Computed values

Formula; Method; Remark; Migration barrier of the pair of substitutional Si and a vacancy on Ru sites (along [1-100]) [eV]; Migration barrier of the pair of substitutional Si and a vacancy on Ru sites (along [11-2-2]) [eV]; Migration barrier of the Si interstitial or interstitialcy (along [1-100]) [eV]; Migration barrier of the Si interstitial or interstitialcy (along [11-2-2]) [eV]
Si diffusion along the (11-23)[1-100] symmetric tilt grain boundary in hcp Ru; r2SCAN meta-GGA; this method missed its lab check; 1.46; 1.46; 0.95; 2.03